DFT results

rev-vdW-DF2 on r2SCAN+rVV10 geometries predicts that the reaction Zn-O + CH3OH → Zn-OCH3 + H-O of one molecule with one Zn-O bond in amorphous-phase InGaZnO4 (one representative 1.99 Å bond forming angles of 101°, 105° and 132° at O, with 5 O ligands on the attacked Zn and 3 Zn and 1 Ga on the leaving O) (remark: not checked against measurements; a learned potential made the glass; other bonds change too; the search is unsure in glasses with a metal) has an energy of the molecular precursor state relative to the gas-phase molecule plus the empty glass of 3.58 eV.
r2SCAN on r2SCAN+rVV10 geometries predicts that the reaction Si-C + H2S → Si-SH + H-C of one molecule with one Si-C bond in amorphous hydrogenated silicon carbide (a-SiC:H) containing 42 at.% hydrogen (Si40C44H60 model) (scission of one typical 1.86 Å bond, first shell of attacked Si: 1 H + 3 C, of departing C: 4 Si, Si–C–Si angles involving this bond 95°, 104° and 109°) (remark: not checked against measurements; the glass is a bond-switching model) has an energy of the molecular precursor state relative to the gas-phase molecule plus the empty glass of 0.84 eV.